AMSET without the carriers' screening of phonons (r2SCAN's bands fitted to HSE06's, with spin-orbit coupling) predicts that Cu₂CdCl₄ (space group No. 111) has a mobility of electrons at 900 K by AMSET of 6 cm²/(V s), a peak power factor with electrons at 900 K by AMSET of 2.0 μW/(cm K²), a Seebeck coefficient with 10¹⁹ electrons per cm³ at 900 K by AMSET of -325 μV/K, a peak figure of merit with electrons at 900 K for an assumed lattice of 0.16, a mobility of electrons at 900 K by AMSET along the second-best axis of 6 cm²/(V s) and a rate at which polar phonons scatter electrons in the pure crystal at 900 K of 607.3 per ps.
AMSET without the carriers' screening of phonons (r2SCAN's bands fitted to HSE06's, with spin-orbit coupling) predicts that Sc₂MoO₆ (space group No. 150) (temperature: 900, bands: hse06, carriers: electrons, doping: 19) has a mobility of electrons at 900 K by AMSET of 1 cm²/(V s), a mobility of electrons at 900 K by AMSET along the second-best axis of 1 cm²/(V s), a share of polar phonons in the pure crystal's scattering of electrons at 900 K of 100 %, a rate at which polar phonons scatter electrons in the pure crystal at 900 K of 742.9 per ps, a mobility with 10¹⁹ electrons per cm³ at 900 K by AMSET of 1 cm²/(V s) and a conductivity with 10¹⁹ electrons per cm³ at 900 K by AMSET of 1 S/cm.
AMSET without the carriers' screening of phonons (r2SCAN's bands fitted to HSE06's, with spin-orbit coupling) gives CsBe4P3 (space group P4/mmm) a mobility of electrons at 900 K by AMSET of 17 cm²/(V s), a peak power factor with electrons at 900 K by AMSET of 16.4 μW/(cm K²), a Seebeck coefficient with 10¹⁹ electrons per cm³ at 900 K by AMSET of -401 μV/K, a peak figure of merit with electrons at 900 K for an assumed lattice of 0.75, a mobility of electrons at 900 K by AMSET along the second-best axis of 22 cm²/(V s) and a rate at which polar phonons scatter electrons in the pure crystal at 900 K of 239.5 per ps.
AMSET without the carriers' screening of phonons (r2SCAN's bands fitted to HSE06's, with spin-orbit coupling) predicts that rocksalt LiCl (space group No. 225) has a mobility of electrons at 900 K by AMSET of 4 cm²/(V s), a peak power factor with electrons at 900 K by AMSET of 5.1 μW/(cm K²), a Seebeck coefficient with 10¹⁹ electrons per cm³ at 900 K by AMSET of -353 μV/K, a peak figure of merit with electrons at 900 K for an assumed lattice of 0.24, a mobility of electrons at 900 K by AMSET along the second-best axis of 4 cm²/(V s) and a rate at which polar phonons scatter electrons in the pure crystal at 900 K of 907.5 per ps.
AMSET without the carriers' screening of phonons (r2SCAN's bands fitted to HSE06's, with spin-orbit coupling) gives B3 ZnO a mobility of electrons at 900 K by AMSET of 30 cm²/(V s), a peak power factor with electrons at 900 K by AMSET of 3.5 μW/(cm K²), a Seebeck coefficient with 10¹⁹ electrons per cm³ at 900 K by AMSET of -250 μV/K, a peak figure of merit with electrons at 900 K for an assumed lattice of 0.25, a mobility of electrons at 900 K by AMSET along the second-best axis of 30 cm²/(V s) and a rate at which polar phonons scatter electrons in the pure crystal at 900 K of 201.1 per ps.
AMSET without the carriers' screening of phonons (r2SCAN's bands fitted to HSE06's, with spin-orbit coupling) predicts that Cd₃Te₂S (space group No. 156) has a mobility of electrons at 900 K by AMSET of 80 cm²/(V s), a peak power factor with electrons at 900 K by AMSET of 4.3 μW/(cm K²), a Seebeck coefficient with 10¹⁹ electrons per cm³ at 900 K by AMSET of -198 μV/K, a peak figure of merit with electrons at 900 K for an assumed lattice of 0.31, a mobility of electrons at 900 K by AMSET along the second-best axis of 78 cm²/(V s) and a rate at which polar phonons scatter electrons in the pure crystal at 900 K of 121.1 per ps.
AMSET without the carriers' screening of phonons (r2SCAN's bands fitted to HSE06's, with spin-orbit coupling) gives MgB₄ (space group No. 62) (temperature: 900, bands: hse06, carriers: electrons, doping: 19) a mobility of electrons at 900 K by AMSET of 16 cm²/(V s), a mobility of electrons at 900 K by AMSET along the second-best axis of 14 cm²/(V s), a share of polar phonons in the pure crystal's scattering of electrons at 900 K of 97 %, a rate at which polar phonons scatter electrons in the pure crystal at 900 K of 192.9 per ps, a mobility with 10¹⁹ electrons per cm³ at 900 K by AMSET of 15 cm²/(V s) and a conductivity with 10¹⁹ electrons per cm³ at 900 K by AMSET of 26 S/cm.
AMSET without the carriers' screening of phonons (r2SCAN's bands fitted to HSE06's, with spin-orbit coupling) predicts that ScGaO₃ (space group No. 62) has a mobility of electrons at 900 K by AMSET of 6 cm²/(V s), a peak power factor with electrons at 900 K by AMSET of 1.5 μW/(cm K²), a Seebeck coefficient with 10¹⁹ electrons per cm³ at 900 K by AMSET of -325 μV/K, a peak figure of merit with electrons at 900 K for an assumed lattice of 0.13, a mobility of electrons at 900 K by AMSET along the second-best axis of 6 cm²/(V s) and a rate at which polar phonons scatter electrons in the pure crystal at 900 K of 484.8 per ps.
AMSET, without screening, in r2SCAN with spin-orbit coupling predicts that chalcopyrite CuAlS₂ (temperature: 900, carriers: electrons, doping: 19) has a mobility of electrons at 900 K by AMSET of 32 cm²/(V s), a Seebeck coefficient with 10¹⁹ electrons per cm³ at 900 K by AMSET of -430 μV/K and a peak power factor with electrons at 900 K by AMSET of 27.8 μW/(cm K²).
AMSET, without screening, in r2SCAN+U with spin-orbit coupling predicts that La2Mo3O12 (space group C2/c) (temperature: 900, carriers: electrons, doping: 19) has a mobility of electrons at 900 K by AMSET of 0.0 cm²/(V s), a Seebeck coefficient with 10¹⁹ electrons per cm³ at 900 K by AMSET of -607 μV/K and a peak power factor with electrons at 900 K by AMSET of 0.5 μW/(cm K²).
AMSET without the carriers' screening of phonons (r2SCAN's bands fitted to HSE06's, with spin-orbit coupling) predicts that KZn₄P₃ (space group No. 166) has a mobility of electrons at 900 K by AMSET of 13 cm²/(V s), a peak power factor with electrons at 900 K by AMSET of 27.0 μW/(cm K²), a Seebeck coefficient with 10¹⁹ electrons per cm³ at 900 K by AMSET of -496 μV/K, a peak figure of merit with electrons at 900 K for an assumed lattice of 1.31, a mobility of electrons at 900 K by AMSET along the second-best axis of 19 cm²/(V s) and a rate at which polar phonons scatter electrons in the pure crystal at 900 K of 319.7 per ps.
AMSET without the carriers' screening of phonons (r2SCAN's bands fitted to HSE06's, with spin-orbit coupling) predicts that ScIn₃S₆ (space group No. 146) has a mobility of electrons at 900 K by AMSET of 15 cm²/(V s), a peak power factor with electrons at 900 K by AMSET of 5.1 μW/(cm K²), a Seebeck coefficient with 10¹⁹ electrons per cm³ at 900 K by AMSET of -336 μV/K, a peak figure of merit with electrons at 900 K for an assumed lattice of 0.36, a mobility of electrons at 900 K by AMSET along the second-best axis of 19 cm²/(V s) and a rate at which polar phonons scatter electrons in the pure crystal at 900 K of 252.6 per ps.
AMSET without the carriers' screening of phonons (r2SCAN's bands fitted to HSE06's, with spin-orbit coupling) gives ScNbO2(SeO3)2 (space group P21/c) a mobility of electrons at 900 K by AMSET of 0.0 cm²/(V s), a peak power factor with electrons at 900 K by AMSET of 0.1 μW/(cm K²), a Seebeck coefficient with 10¹⁹ electrons per cm³ at 900 K by AMSET of -563 μV/K, a peak figure of merit with electrons at 900 K for an assumed lattice of 0.01, a mobility of electrons at 900 K by AMSET along the second-best axis of 0.0 cm²/(V s) and a rate at which polar phonons scatter electrons in the pure crystal at 900 K of 1130.3 per ps.
AMSET without the carriers' screening of phonons (r2SCAN's bands fitted to HSE06's, with spin-orbit coupling) predicts that BaLaGa₃O₇ (space group No. 35) has a mobility of electrons at 900 K by AMSET of 7 cm²/(V s), a peak power factor with electrons at 900 K by AMSET of 1.9 μW/(cm K²), a Seebeck coefficient with 10¹⁹ electrons per cm³ at 900 K by AMSET of -310 μV/K, a peak figure of merit with electrons at 900 K for an assumed lattice of 0.15, a mobility of electrons at 900 K by AMSET along the second-best axis of 7 cm²/(V s) and a rate at which polar phonons scatter electrons in the pure crystal at 900 K of 598.1 per ps.
AMSET without the carriers' screening of phonons (r2SCAN's bands fitted to HSE06's, with spin-orbit coupling) predicts that zircon-type YAsO₄ has a mobility of electrons at 900 K by AMSET of 6 cm²/(V s), a peak power factor with electrons at 900 K by AMSET of 2.1 μW/(cm K²), a Seebeck coefficient with 10¹⁹ electrons per cm³ at 900 K by AMSET of -328 μV/K, a peak figure of merit with electrons at 900 K for an assumed lattice of 0.16, a mobility of electrons at 900 K by AMSET along the second-best axis of 6 cm²/(V s) and a rate at which polar phonons scatter electrons in the pure crystal at 900 K of 550.7 per ps.
AMSET without the carriers' screening of phonons (r2SCAN's bands fitted to HSE06's, with spin-orbit coupling) predicts that Ag₂MgGeS₄ (space group No. 7) (temperature: 900, bands: hse06, carriers: electrons, doping: 19) has a mobility of electrons at 900 K by AMSET of 39 cm²/(V s), a mobility of electrons at 900 K by AMSET along the second-best axis of 37 cm²/(V s), a share of polar phonons in the pure crystal's scattering of electrons at 900 K of 93 %, a rate at which polar phonons scatter electrons in the pure crystal at 900 K of 148.8 per ps, a mobility with 10¹⁹ electrons per cm³ at 900 K by AMSET of 32 cm²/(V s) and a conductivity with 10¹⁹ electrons per cm³ at 900 K by AMSET of 52 S/cm.